First-principles data

Task: estimate the transition-state theory on HSE06-D3(BJ)//r2SCAN+rVV10 result for the reaction O-H* + SiMe2(nBu)(NMe2) → O-SiMe2(nBu)* + HNMe2 (SiMe2(nBu)(NMe2) = butyl(dimethylamino)dimethylsilane) on amorphous SiO2 with 4.1 OH per nm² (1.45 nm² cell, gas at 10 Pa) (remark: r2SCAN+rVV10 missed its lab check on sticking probabilities; one patch of a glass that a learned potential made; the slab has a lower form; with estimated vibrations).
Answer: Arrhenius activation energy at 250 °C, relative to the adsorbed state 0.74 eV, log10[k(250 °C)/s⁻¹] for the adsorbed precursor state reacting 4.7, log10 of the reverse rate constant in s⁻¹ at 250 °C 5.5 and log10 of the fraction of impinging molecules that react at 250 °C -3.1